First-principles data

B₅N₄As in I4̄, No. 82 by PET-OMAD-S (machine-learned potential) => bulk elastic modulus 292 GPa
ordered InTe₀.₂₅S₀.₇₅ in Pm, No. 6 by PBEsol => bulk elastic modulus 32 GPa